Simulation summary

monoclinic ZrO2 (space group P21/c), Ta on Zr's site next to interstitial O, charge -1 by DFT (r2SCAN) (remark: such values missed their lab check, which had only other elements) → initial-state Zr 3d BE shift vs. pristine bulk (one atom, 2.6 Å from defect center) -0.15 eV, initial-state Zr 3d BE shift vs. pristine bulk (one atom, 2.7 Å from defect center) 0.13 eV